Calculated properties

MgTi4N5 (Immm), (010) surface | r2SCAN | work function: 2.75 eV
monoclinic Ba3MoO6 (No. 14) | r2SCAN+U | incompressibility: 103 GPa
SnTaS2 (P63/mmc) | PBEsol | net spin moment: 0.00 Bohr magnetons per atom
triclinic Y4Zr3O12 (No. 2), temperature: 300, grain: 20, mass of: Y, mass: 45.0 | Boltzmann equation in r2SCAN, with Y's mass set to 45 | orientation-averaged phonon thermal conductivity at 300 K from the Boltzmann transport equation using r²SCAN and a modified mass for one element: 6.38 W/(m K) | r2SCAN Boltzmann-transport lattice thermal conductivity κl along the best-conducting direction at 300 K after mass substitution on one element: 7.65 W/(m K) | lattice thermal conductivity along the least conductive direction at 300 K (BTE, r2SCAN, one element's atomic mass modified): 5.41 W/(m K) | lattice thermal conductivity anisotropy κ_max/κ_min at 300 K with one element's mass changed (BTE, r2SCAN): 1.41 | orientationally averaged lattice thermal conductivity κl at 300 K with monoisotopic elements and mass substitution on one species (Peierls–Boltzmann equation, r2SCAN): 6.42 W/(m K) | mean phonon Γ/ω at 300 K (r2SCAN BTE, atomic mass of one species altered): 1.86 %
orthorhombic La2ZnO4 (No. 62) | r2SCAN | ρ_calc: 5.61 g cm⁻³ | energy above the convex hull of competing phases: 37 meV/atom | cohesive energy per atom: 6.01 eV per atom
monoclinic Ca2CoTaO6 (No. 11) | PBEsol | incompressibility: 186 GPa
Ag2InGaO4 (P-3m1), carriers: electrons | PBEsol, with HSE06's band energies | μe (best axis, full e–ph matrix elements): 410 cm²/Vs | electron mobility perpendicular to the c axis in a tetragonal, trigonal or hexagonal crystal: 260 cm²/Vs | mobility of electrons along the unique axis c of a uniaxial crystal: 410 cm²/Vs | weighted electron mobility μ(m*_DOS/me)^(3/2): 62 cm²/Vs | electron momentum scattering time: 61 fs | magnitude of the Seebeck coefficient at an electron concentration of 10¹⁸ cm⁻³ in that model: 300 μV/K
rhombohedral CaTi3N4 (No. 166) | r2SCAN | ρ_calc: 4.78 g cm⁻³ | energy above the convex hull of competing phases: 13 meV/atom | cohesive energy per atom: 6.19 eV per atom | DOS(EF): 0.26 per eV per atom